1. cryolite (Na3AlF6): r²SCAN calculated band gap 7.98 eV
2. Ba2ZnAs2 [Ibam]: r²SCAN calculated Kane energy of the transition across the least direct gap 0.99 eV, calculated height of the onset of absorption above the band gap 0.20 eV
3. Sr2RhAu [Fm-3m]: r²SCAN density 7.78 g/cm³, energy above competing phases 128 meV/atom, cohesive energy 3.52 eV/atom, states at Fermi level 0.31 per eV per atom
4. CaPtBi [Pnma]: r²SCAN+rVV10 net moment 0.00 μB per atom